Simulation summary

an O vacancy in amorphous InGaZnO4 of low density (4.75 g/cm³) was studied in DD-PBE0 (remark: a learned potential made the glass; may be too deep; leaves out levels buried in the valence band), where its standard deviation across sites of the occupied Kohn–Sham defect state energy, in the 0 charge state equals 0.47 eV. Within HISS, vacant O site in amorphous In–Ga oxide (In:Ga = 3:1) (remark: a learned potential made the glass; leaves out levels buried in the valence band; some of its traps are shallow in r2SCAN, and may ionise in a larger cell) is found to have a standard deviation across sites of the occupied Kohn–Sham defect state energy, in the 0 charge state of 0.43 eV. an O vacancy occupied by a single H atom in amorphous In-Ga-Zn-O (In:Ga:Zn = 2:1:2) was studied in DD-PBE0 (remark: a learned potential made the glass; not checked against measurements; leaves out levels buried in the valence band; some of its traps are shallow in r2SCAN, and may ionise in a larger cell), where its standard deviation across sites of the occupied Kohn–Sham defect state energy, in the -1 charge state equals 0.32 eV. Within DD-PBE0, vacant O site in amorphous In–Ga oxide (In:Ga = 1:2) (remark: a learned potential made the glass; may be too deep; leaves out levels buried in the valence band; some of its traps are shallow in r2SCAN, and may ionise in a larger cell) is found to have a standard deviation across sites of the occupied Kohn–Sham defect state energy, in the 0 charge state of 0.48 eV. H at an interstitial site in amorphous In-Ga-Zn oxide (In:Ga:Zn = 1:2:1 at. ratio) was studied in DD-PBE0 (remark: a learned potential made the glass; not checked against measurements; leaves out levels buried in the valence band; some of its traps are shallow in r2SCAN, and may ionise in a larger cell), where its standard deviation over sites of the filled Kohn-Sham defect level (charge -1, as a hydroxyl beside two trapped electrons) equals 0.56 eV. Within r²SCAN, O-site vacancy in amorphous quaternary In–Ga–Zn–O, In:Ga:Zn = 4:1:1 (remark: a learned potential made the glass; probably too shallow; leaves out levels buried in the valence band; some of its traps are shallow in r2SCAN, and may ionise in a larger cell) is found to have a standard deviation across sites of the occupied Kohn–Sham defect state energy, in the 0 charge state of 0.26 eV. Within DD-PBE0, H at an interstitial site in amorphous In-Ga-Zn oxide (In:Ga:Zn = 1:3:6 at. ratio) (remark: a learned potential made the glass; not checked against measurements; leaves out levels buried in the valence band; some of its traps are shallow in r2SCAN, and may ionise in a larger cell) is found to have a standard deviation over sites of the filled Kohn-Sham defect level (charge -1, as a hydroxyl beside two trapped electrons) of 0.50 eV. interstitial hydrogen in amorphous In2O3 was studied in r²SCAN (remark: a learned potential made the glass; not checked against measurements; leaves out levels buried in the valence band; some of its traps are shallow in r2SCAN, and may ionise in a larger cell), where its standard deviation over sites of the filled Kohn-Sham defect level (charge -1, as a hydroxyl beside two trapped electrons) equals 0.23 eV. Within HSE06 (relaxed in HSE06), interstitial H in amorphous In-Zn oxide (In:Zn = 1:5) (remark: a learned potential made the glass; not checked against measurements; leaves out levels buried in the valence band; some of its traps are shallow in r2SCAN, and may ionise in a larger cell) is found to have a standard deviation over sites of the filled Kohn-Sham defect level (charge -1, as a hydroxyl beside two trapped electrons) of 0.29 eV. an O vacancy capturing one H in amorphous In-Zn-O (In:Zn = 2:1) was studied in HSE06 (remark: a learned potential made the glass; not checked against measurements; leaves out levels buried in the valence band; some of its traps are shallow in r2SCAN, and may ionise in a larger cell), where its standard deviation across sites of the occupied Kohn–Sham defect state energy, in the -1 charge state equals 0.35 eV.